orthorhombic SnSeS (Imma, No. 74); DFT (LDA) (remark: doubtful: it includes the strain energy of another functional's geometry); energy of mixing from SnS2 and SnSe2 in the Fd-3m structure 2.335 meV/atom